Computed values

Task: estimate the r2SCAN+U result for SnCoBiO$_5$ (C2/c).
Answer: maximum sphere-projected spin moment 2.83 μB

Q: What does r2SCAN give for Ga$_3$CuIr$_4$ (I4/mmm)?
A: The formation enthalpy is -0.35 eV per atom.